First-principles data

We ran PBEsol on Ag incorporated on the Zn sublattice in defect chalcopyrite ZnGa2Se4 in I-4, no. 82 (1 in 5) and found that its substitution energy E_sub is 1.85 eV.
We ran PET-OMat-S (machine-learned potential) on Bi incorporated on the Ge sublattice (site 10 of 12) in ordered Sn0.25Ge0.75 in Cm, no. 8 (1 in 36) and found that its substitution energy E_sub is 0.57 eV.
We ran PBEsol on the (111) surface plane of Rh-Sn compound Rh3Sn in Pm-3m, no. 221 (11.3 Å film) and found that its surface formation energy is 1.57 J/m2.
We ran r²SCAN on Ag6Al in I4/mmm and found that its average DOS within approximately ±0.2 eV of the Fermi level is 0.251 states/eV per atom.